Calculated properties

1. cubic diamond (carbon), substitutional beryllium dopant complexed with a substitutional sulfur dopant, charge 0, atom: Be with 3 C at 1.61 Å and 1 S at 1.76 Å, part of the defect: r2SCAN ΔSCF (remark: such values missed their lab check, which had only other elements; one k-point can split like atoms by about 0.3 eV; functionals differ on Be's initial-state shifts) initial-state component of the Be 1s XPS chemical shift, referenced to beryllium substituting for carbon in the -2 charge state 3.24 eV, final-state component of the Be 1s CLS (vs. Be_C with q = -2) -0.05 eV